## KBa3VSb4 (P-43n, #218)
HSE06 results
calculated VBM–CBM gap: 1.07 eV

## GeSeS (Pmm2, #25)
r²SCAN+rVV10 results
volume per atom: 24.3 Å3/atom

## SrZrSe3 (Pnma)
HSE06 results
calculated direct gap Eg^dir: 0.75 eV

## YBO3 (R32)
r²SCAN+rVV10 results
net magnetization: 0.00 μB/atom